1. CoTi7V16O32 (space group I-42m): r²SCAN+U bulk modulus 184 GPa
2. LuMoO4(-111) slab (space group P-1): DFT (r2SCAN) surface energy 1.02 J/m²
3. Ca23SnGe4O32 (space group Amm2): hybrid DFT (HSE06) density 3.65 g/cm³, energy above competing phases 104 meV/atom
4. Mn6Au(P3O10)(P2O7)2 (space group P21/m), neutral O vacancy: r²SCAN+U change of the net moment by a vacancy 0.00 μB
5. HfSnO4 (space group P2/c): r²SCAN+rVV10 net magnetic moment 0.00 μB per atom
6. argyrodite-type Ag7AsS6: DFT (r2SCAN) density 5.85 g/cm³, energy above competing phases -10 meV/atom, cohesive energy 3.06 eV/atom [experimental value: density = 5.96 g/cm³ (billingsleyite)]
7. MgZn2As2 (space group P-3m1): hybrid DFT (HSE06) computed band gap 0.70 eV
8. ordered W0.875Mo0.125 (space group Im-3m), single iridium impurity atom: DFT (r2SCAN) heat of solution of Ir 0.74 eV, heat of solution of Ir at saturation 1.40 eV, change of volume by one atom of Ir -1.4 Å³
9. Ta3Te2 (space group I4/mmm): r²SCAN+rVV10 bulk modulus 69 GPa
10. MgZnTi2O6 (space group R3), (10-17) surface: DFT (r2SCAN) surface energy 1.06 J/m²
11. Ba2CuScO4(100) slab (space group P4/mmm): DFT (r2SCAN) surface energy 0.96 J/m²
12. Zr2Zn3Al(0001) slab (space group R-3m): PET-MAD, on structures that it relaxed and DFT didn't (remark: on the Zr side of (0001), C next to Zr, H to Al and Zr) energy of CH4's fragments side by side by a learned potential, which relaxed the structures -0.61 eV